First-principles data

Formula  Space group  System  Method  Remark  Result
tetragonal Rb2TiBr2Cl4  I4/mmm  -  DFT (PBEsol)  -  ΔEf -1.8 eV/atom
Rb4MnBr6  R-3c  neutral Rb vacancy (8-fold site), 44-atom cell  r2SCAN+rVV10  -  total spin magnetic moment of the cell 19 μB; largest local magnetic moment (spin contribution) 4.514 μB
tetragonal NbPt6Sn  P4/mmm  neutral H interstitial defect, periodic cell with 32 atoms  HSE06 hybrid DFT  -  DOS within ~0.4 eV of EF 0.441 states/eV per atom
rhombohedral Y2Pd6B(0001) surface  R-3m  9.3 Å slab  r2SCAN+SOC  -  DOS within ~0.2 eV of EF 0.406 states/eV per atom
orthorhombic BaCa5As6  Amm2  -  PET-OMat-S (machine-learned potential)  -  Hill shear modulus 20.90 GPa; E_Hill 53.56 GPa; max. Γ phonon freq. (computed cell) 250.1 1/cm; mixing energy relative to CaAs and BaAs in the P-62m structure 38.16 meV per atom; Poisson's ratio νH in the Hill approximation 0.281; aggregate compressional wave velocity VP 4.245 km s⁻¹
orthorhombic Hf2CrN3(001) surface  Immm  18.4 Å slab  DFT (PBEsol)  -  DOS within ~0.2 eV of EF 0.317 states/eV per atom; spin polarisation of the electronic states near the Fermi level -2.96 %; largest local magnetic moment (spin contribution) 2.276 μB
trigonal TiSn2PtSe8  P3m1  neutral Sn-site vacancy (site 2 of 2), periodic cell with 36 atoms  rVV10  doubtful: the moment doesn't fit the electron count, so bands are partly filled on this k-mesh  total spin magnetic moment of the cell 1.12 μB; largest local magnetic moment (spin contribution) 0.158 μB
tetragonal Mg6LaCu2  P4/mmm  Cu-site Mn, doped with 25% manganese  PBEsol+SOC  doubtful: the k-mesh, or the interpolation on it, may be too coarse  DOS within ~0.4 eV of EF 0.589 states/eV per atom
monoclinic HgTl2SnI4(010) surface  C2/m  7.0 Å slab  DFT (PBEsol)  -  γ_surf 0.2 J m-2
VPt3Se5Te3  P3m1  Bi substituting for Pt (site 3 of 3), 1 in 9  rVV10  -  DOS within ~0.4 eV of EF 0.479 states/eV per atom; spin polarisation of the electronic states near the Fermi level 39.98 %; total spin magnetic moment of the cell 4.424 μB; largest local magnetic moment (spin contribution) 1.697 μB
tetragonal MnCoSe2  P-4m2  -  PBEsol+DMFT  -  long-time d-shell moment in the paramagnet (maximum over sites) 2.835 μB; instantaneous d-shell moment (maximum over sites) 3.263 μB
tetragonal Y3AgGa12  P4/mmm  neutral Ag-on-Y antisite (site 2 of 2), 32-atom supercell, elemental reference states  DFT-LDA  doubtful: it includes the strain energy of another functional's geometry  energy of formation 3.1 eV